Within AM05, tetragonal Mo3B2 (P4/mbm) is found to have a formation energy per atom of -0.5 eV per atom.

Within DFT (PBEsol), tetragonal AgNi2Co3 (P4/mmm) is found to have a lowest ω_opt(Γ) (< 0 if imaginary) of 88.86 1/cm.

rhombohedral Bi (R-3m) (+1.6% (11-20) biaxial strain) was studied in HSE06 hybrid DFT, where its DOS within ~0.2 eV of E_F equals 0.053 states/eV per atom, its E_strained − E_unstrained equals 3.410 meV per atom and its half-trace of the in-plane stress tensor (compression negative) equals 0.900 GPa.

Within r2SCAN meta-GGA, LiHfPtAl (F-43m) is found to have an electron effective mass of 1.66 m₀.

orthorhombic Li3RhO4 (Cmmm) (-1% (010) biaxial strain) was studied in r2SCAN+D3(BJ), where its maximum atom-resolved spin moment equals 0.916 Bohr magnetons, its E_strained − E_unstrained equals 1.121 meV per atom and its half-trace of the in-plane stress tensor (compression negative) equals -2.145 GPa.

MgRuGa (Pmmm) was studied in LDA (VWN), where its DOS within ~0.2 eV of E_F equals 0.576 states/eV per atom and its mean Fermi speed equals 4.463 10⁵ m/s.

TaIr5 (P2/m) was studied in PET-OMat-S (machine-learned potential), where its ω_max(Γ) of the simulation cell equals 197.0 1/cm.

trigonal SrCaNI (P-3m1) (-1% (0001) biaxial strain) was studied in DFT (PBEsol), where its lowest ω_opt(Γ) (< 0 if imaginary) equals 49.00 1/cm, its mean electronic dielectric constant ε_∞ equals 5.844, its isotropically averaged refractive index n(λ → ∞) equals 2.417 and its extraordinary minus ordinary refractive index equals 0.012.